Calculated properties

r2SCAN predicts that the oxygen–boron complex (O_i–B_Si) in diamond cubic silicon (Fd-3m) (charge -1, C1 but nearly Cs symmetry, local vibrational mode: the 3rd highest of 5) has a Δω_harm (¹¹B→¹⁰B at defect B) of 24.8 cm-1. r2SCAN gives the oxygen–oxygen complex (O_i–O_i) in baddeleyite-type hafnium dioxide (charge +1, at a 3-fold site of O, C1 symmetry, local vibrational mode: the 2nd highest of 2) (remark: its lab check passed, but had no case like this) a ¹⁶O → ¹⁸O isotope shift of the harmonic frequency (both defect O atoms substituted) of -24.2 cm-1. r2SCAN gives the carbon–phosphorus complex (C_i–P_Si) in 4H-silicon carbide (P63mc) (4H polytype, charge +1, Cs symmetry, local vibrational mode: the 3rd highest of 4, an asymmetric Si-C-Si stretch) (remark: the ground state's spin is unsure; may lie within the host's longitudinal optical band) a harmonic vibrational frequency shift on substituting ¹³C for the defect's ¹²C of -29.0 cm-1.